{"compound": "orthorhombic CsAsSe2", "space_group": "Pbca, #61", "method": "r2SCAN+rVV10 shifted to the HSE06 gap", "long-wavelength limit of the optical refractive index n∞": 2.42, "clamped-ion dielectric permittivity ε(∞)": 5.84, "optical constant n at 589 nm": 2.74, "birefringence in the long-wavelength limit": 0.212, "birefringence (λ = 589 nm)": 0.194, "direct-transition absorption onset at α = 1 × 10⁴ cm⁻¹ [eV]": 2.21}
{"compound": "orthorhombic Li2Mg2(SO4)3", "space_group": "Pbcn, #60", "method": "r2SCAN shifted to the HSE06 gap", "long-wavelength limit of the optical refractive index n∞": 1.54, "clamped-ion dielectric permittivity ε(∞)": 2.36, "optical constant n at 589 nm": 1.55, "birefringence in the long-wavelength limit": 0.006, "birefringence (λ = 589 nm)": 0.006, "Vd": 91}